Simulation summary

r2SCAN run on amorphous In-Ga-Zn oxide (In:Ga:Zn = 2:1:1), 13 O atoms (those within 4 Å of the defect) at an O vacancy (charge +2; the missing O was bonded to 1 In and 2 Ga; nearest metals Ga at 1.7 Å, Ga at 2.2 Å, In at 2.3 Å, Zn at 3.1 Å and In at 3.3 Å) (remark: not checked against measurements; a learned potential made the glass; includes a lasting rearrangement of the glass; without the cell's charged background, about 0.2 eV higher per unit of positive charge) finished: mean initial-state chemical shift in O 1s binding energy with respect to the same sites in the defect-free host = 0.24 eV
r2SCAN run on amorphous indium gallium zinc oxide with an atomic ratio of In:Ga:Zn = 10:1:1, 11 O atoms (those within 4 Å of the defect) at an O vacancy (charge +2; the missing O was bonded to 4 In; nearest metals In at 2.3 Å, In at 2.5 Å, In at 2.5 Å, In at 3.1 Å and In at 3.6 Å) (remark: not checked against measurements; a learned potential made the glass; without the cell's charged background, about 0.2 eV higher per unit of positive charge) finished: mean initial-state chemical shift in O 1s binding energy with respect to the same sites in the defect-free host = 0.28 eV
r2SCAN run on amorphous indium gallium zinc oxide with an atomic ratio of In:Ga:Zn = 3:1:2, 15 O atoms (those within 4 Å of the defect) at an O vacancy holding one H (charge +1; as H on metal; the missing O was bonded to 1 In and 2 Zn; nearest metals Zn at 1.9 Å, Zn at 2.0 Å, In at 2.1 Å, In at 3.3 Å and Ga at 3.4 Å) (remark: not checked against measurements; a learned potential made the glass; without the cell's charged background, about 0.2 eV higher per unit of positive charge) finished: mean initial-state chemical shift in O 1s binding energy with respect to the same sites in the defect-free host = 0.15 eV
r2SCAN run on amorphous Ga-Zn oxide (Ga:Zn = 5:1), 10 non-hydroxyl O atoms (those within 4 Å of the defect) at interstitial H (charge -1; as a hydroxyl; nearest metals Ga at 2.3 Å, Ga at 2.3 Å, Zn at 3.0 Å, Ga at 3.0 Å and Ga at 3.1 Å) (remark: not checked against measurements; a learned potential made the glass; the structure isn't a minimum in HSE06; metals trap two of the electrons; without the cell's charged background, about 0.2 eV higher per unit of positive charge) finished: mean initial-state chemical shift in O 1s binding energy with respect to the same sites in the defect-free host = -0.17 eV